DFT results

1. ZrGeO4 in Cmmm: r²SCAN speed of sound (shear waves, polycrystal) 4.469 km s⁻¹, Debye characteristic temperature from elastic data 664.2 K
2. MgHg2SSe2 in P3m1, on the lattice of MgCd2SSe2: vdW-DF-cx electronic density of states near the Fermi level (within about 0.2 eV) 0.336 states/eV per atom